Computed values

| Crystal | Symmetry | System | Method | Remark | Result |
|---|---|---|---|---|---|
| TiMoSe2Te2 | P3m1 | - | r²SCAN+rVV10 | - | lattice parameter a 3.518 Å; cell parameter along the c axis 13.47 Å |
| ZrRhAu | I4mm | (110) surface plane, t_film = 12.1 Å | WC | - | density of states within about 0.2 eV of the Fermi energy 0.614 states/eV per atom |
| Ba₂TiNbO₆ | Fm3̄m | Baᵢ (q = 0), 30-atom simulation cell, with respect to the elemental phases | r²SCAN+rVV10+SOC | - | formation energy 10.9 eV |
| In2SnO5 | Cmcm | Ge substituting for In, 1 in 8 | DFT-PBEsol | - | substitution energy E_sub 0.8 eV |
| LaNiGeN | P4/nmm | - | DFT-PBEsol | - | density of states within about 0.4 eV of the Fermi energy 0.451 states/eV per atom |
| Tl₃In₃Ga₂C₆ | Pm | - | DFT-r2SCAN | - | calculated density 8.094 g/cc; average nearest-neighbor distance ⟨dNN⟩ 2.146 Å; lattice parameter a 6.744 Å; b 3.667 Å; cell parameter along the c axis 10.01 Å; conventional unit cell angle β 104.3 ° |
| Pt6PdAl | P4/mmm | neutral Pt-on-Al antisite, 32-atom cell | DFT-r2SCAN | - | density of states within about 0.4 eV of the Fermi energy 0.989 states/eV per atom |
| Pt₈Ni | I4/mmm | (100) surface plane, t_film = 16.5 Å | DFT-r2SCAN | - | density of states within about 0.2 eV of the Fermi energy 1.238 states/eV per atom; degree of spin polarisation around EF -16.17 %; largest local magnetic moment (spin contribution) 1.212 μ_B |
| V₄AuAsN₂ | P6̄m2 | (112̄0) surface plane, t_film = 7.5 Å | DFT-HSE06 | - | calculated band gap 0.0 eV |
| SrH2S2 | P-3m1 | sheet, 4 layers | HSE06+D3 | - | calculated band gap 4.8 eV |
| Sn₂SiGe₃ | I4̄m2 | Ge_Sn (q = 0), 30-atom simulation cell, with respect to the elemental phases | DFT-PBEsol | - | formation energy -0.1 eV |
| KPF6 | R-3 | O substituting for F, 4.17% O | DFT-r2SCAN | - | total magnetization of the cell 1 μ_B; largest local magnetic moment (spin contribution) 0.747 μ_B |
| Pt₂Cu₅ | C2/c | (001) surface plane, t_film = 17.0 Å | DFT-HSE06 | doubtful: it includes the strain energy of another functional's geometry | surface energy σ 1.8 J/m² |
| W3IrPtAl3 | P3 | - | DFT-r2SCAN | - | calculated band gap 0.0 eV |
| ScAgAl | P6̄2c | - | DFT-r2SCAN | - | calculated density 5.343 g/cc; average nearest-neighbor distance ⟨dNN⟩ 2.742 Å; lattice parameter a 7.435 Å; cell parameter along the c axis 7.003 Å; average distance from Ag to its 9 nearest neighbors 2.811 Å |
| Y₃ScC₂Se₂ | P3m1 | - | PET-MAD-S 1.6 (machine-learned potential) | - | incompressibility 96 GPa |